Simulation summary

- Cs2AgF4 in Cmce: B3LYP spin moment of Ag 0.59 μB